DFT results

When V12WGe3 in Pmmm is calculated with r2SCAN meta-GGA, the Fermi-level DOS including spin-orbit effects is 0.99 per eV per atom.
When MgNbPt2 in P4/mmm is calculated with r2SCAN meta-GGA, the Fermi-level DOS including spin-orbit effects is 0.34 per eV per atom and the SOC-corrected cohesive energy is 5.38 eV per atom.
When YPtGa4 in #2 is calculated with r2SCAN meta-GGA, the Fermi-level DOS including spin-orbit effects is 0.26 per eV per atom.
When SrRh6Sn3As in #187 is calculated with r2SCAN meta-GGA, the Fermi-level DOS including spin-orbit effects is 0.40 per eV per atom.
When In3SbSe2 in #139 is calculated with r2SCAN+rVV10, the Fermi-level DOS including spin-orbit effects is 0.30 per eV per atom.
When Cr2Ru3Ir3 in #6 is calculated with r2SCAN meta-GGA, the Fermi-level DOS including spin-orbit effects is 0.71 per eV per atom and the SOC-corrected cohesive energy is 5.70 eV per atom.
We ran r2SCAN meta-GGA on YZnSn in #194 and found that its Fermi-level DOS including spin-orbit effects is 0.15 per eV per atom.
When Pd2Au7 in #162 is calculated with r2SCAN meta-GGA, the Fermi-level DOS including spin-orbit effects is 0.32 per eV per atom.
We ran r2SCAN+rVV10 on PdAu2Bi6 in #14 and found that its Fermi-level DOS including spin-orbit effects is 0.50 per eV per atom.
When Ni2Pt in #12 is calculated with r2SCAN meta-GGA, the Fermi-level DOS including spin-orbit effects is 1.16 per eV per atom and the SOC-corrected cohesive energy is 4.82 eV per atom.
When Pu6VO12 in #148 is calculated with r2SCAN meta-GGA, the Fermi-level DOS including spin-orbit effects is 0.86 per eV per atom.
We ran r2SCAN meta-GGA on VCu4Au5 in P4/mmm and found that its Fermi-level DOS including spin-orbit effects is 0.39 per eV per atom.
We ran r2SCAN meta-GGA on Ag4Au5In in #123 and found that its Fermi-level DOS including spin-orbit effects is 0.33 per eV per atom.
We ran r2SCAN meta-GGA on Tl2Ba2CuO6 in #139 and found that its Fermi-level DOS including spin-orbit effects is 0.06 per eV per atom.
When Ca3Al2Sn2 in Immm is calculated with r2SCAN meta-GGA, the Fermi-level DOS including spin-orbit effects is 0.27 per eV per atom.
When Mg6Pd5Au in Cmmm is calculated with r2SCAN meta-GGA, the Fermi-level DOS including spin-orbit effects is 0.35 per eV per atom.